| crystal | space group | method | result |
|---|---|---|---|
| C$_{4}$H$_{12}$CoN$_{2}$O$_{6}$S$_{2}$ | #14 | DFT-HSE06 | calculated smallest direct band-gap energy E$_{g}$,dir 4.93 eV |
| Rh$_{2}$RuTi | #123 | DFT-r2SCAN | mean Ti Bader volume 8.8 Å³; mean Ru Bader volume 15.6 Å³; mean Rh Bader volume 15.7 Å³ |